First-principles data

amorphous indium zinc oxide with an atomic In:Zn ratio of 2:1, O atom (neighbours Zn at 1.95 Å (which has 4 O), In at 2.09 Å (6 O), In at 2.11 Å (6 O)), pristine structure from quench run 2, 1 eV line broadening, absolute energy scale set by the measured peak of ZnO by r2SCAN with a full core hole (remark: such values missed their lab check; a learned potential made the glass) → 5th peak energy in O K-XANES (of 5 peaks) 545.4 eV
amorphous In-Ga oxide (In:Ga = 1:2), O atom (neighbours In at 1.99 Å (which has 4 O), In at 2.02 Å (5 O), Ga at 2.05 Å (5 O); 2.85 Å from the defect) at an O vacancy (charge +2; the missing O was bonded to 1 In and 2 Ga; nearest metals Ga at 2.4 Å, In at 2.5 Å, Ga at 2.5 Å, In at 3.1 Å and Ga at 3.6 Å), 1 eV broadening, energy scale calibrated to ZnO's measured peak by r2SCAN with a full core hole (remark: such values missed their lab check; a learned potential made the glass; includes a lasting rearrangement of the glass) → 5th peak energy in O K-XANES (of 5 peaks) 543.3 eV
amorphous InGaZnO4 of low density (5.53 g/cm³), O atom (neighbours Ga at 1.88 Å (which has 4 O), In at 2.04 Å (4 O), In at 2.07 Å (5 O); 2.35 Å from the defect) at an O vacancy (charge +2; the missing O was bonded to 2 In and 1 Ga; nearest metals In at 2.1 Å, In at 2.5 Å, Ga at 2.6 Å, Ga at 3.2 Å and Zn at 3.6 Å), 1 eV broadening, energy scale calibrated to ZnO's measured peak by LAK with a full core hole on r2SCAN geometries (remark: such values missed their lab check; a learned potential made the glass; includes a lasting rearrangement of the glass) → 5th peak energy in O K-XANES (of 5 peaks) 544.6 eV
amorphous gallium zinc oxide with an atomic Ga:Zn ratio of 5:1, O atom (neighbours Ga at 1.85 Å (which has 4 O), Ga at 1.87 Å (4 O), Ga at 2.03 Å (4 O); 2.97 Å from the defect) at an O vacancy (charge +2; the missing O was bonded to 3 Ga and 1 Zn; nearest metals Ga at 1.9 Å, Zn at 2.4 Å, Ga at 2.4 Å, Ga at 2.5 Å and Ga at 3.2 Å), 1 eV smearing, energy calibration from the experimental ZnO peak position by r2SCAN with half a core hole (remark: such values missed their lab check; a learned potential made the glass) → 5th peak energy in O K-XANES (of 5 peaks) 545.2 eV
amorphous gallium zinc oxide with an atomic Ga:Zn ratio of 1:1, O atom (neighbours Ga at 1.85 Å (which has 4 O), Ga at 1.85 Å (4 O), Zn at 2.21 Å (4 O), Zn at 2.36 Å (5 O)), pristine structure from quench run 4, 1 eV line broadening, absolute energy scale set by the measured peak of ZnO by LAK with a full core hole on r2SCAN geometries (remark: such values missed their lab check; a learned potential made the glass) → 5th peak energy in O K-XANES (of 6 peaks) 540.8 eV, 6th peak energy in O K-XANES (of 6 peaks) 544.7 eV